Computed values

| crystal | space group | case | functional | remark | result |
|---|---|---|---|---|---|
| FeMoO4 | Cmcm | - | PET-OMat-S (machine-learned potential) | - | wavenumber of the lowest-lying optical phonon at the Brillouin zone centre (negative if imaginary) 94.17 cm-1 |
| Fe4MnNi3 | Pmmm | - | PET-OMat-S (machine-learned potential) | - | volume per atom 11.1 Å³ per atom |
| KNp2Te6 | Immm | +3% biaxial strain in the (001) plane, other dimensions held | MACE-MPA-0 (machine-learned potential) | - | E_strain 13.29 meV atom⁻¹; average in-plane stress (tensile positive) 1.838 GPa |
| Cd5S2Se3SnTe | Cm | +4.5% shear strain between [010] and [100] | TASK | - | calculated E_gap 0.29 eV |
| BaFGe | R-3m | - | r²SCAN | - | formation energy per atom -2.37 eV atom⁻¹ |
| Fe3Mn2Ni6Pd | Pmm2 | - | PBEsol | doubtful | theoretical density 9.164 g cm⁻³; average distance from each atom to its closest neighbor 2.466 Å; a-axis lattice constant 3.514 Å; b-axis length 3.554 Å; lattice parameter c 10.68 Å; ⟨d_NN⟩ (Mn site, 12-fold coordination) 2.487 Å |
| Ca3PSb | Pmmn | - | WC | - | median optical transition energy 2.964 eV |
| HfCu4Zn | F-43m | - | AM05 | - | DOS near E_F (about ±0.2 eV) 0.196 states/eV per atom |
| CeNi | Cmcm | - | r²SCAN | - | first-shell Ce bond distance (max.) 3.108 Å |
| HgZnSe2 | P63mc | - | PBEsol | - | Hill shear modulus 18.88 GPa; Young's modulus (Voigt–Reuss–Hill average) 50.91 GPa; second-order elastic constant C11 77.99 GPa; second-order elastic constant C12 44.72 GPa; second-order elastic constant C13 39.61 GPa; second-order elastic constant C33 102.2 GPa |
| Mg2PbSe4Sn | P2/m | - | TPSS | - | hole effective mass (harmonic mean over directions) 0.262 m_e |
| In2MgO6Si | R-3 | - | r²SCAN | - | elastic Debye temperature θ_D 612.2 K |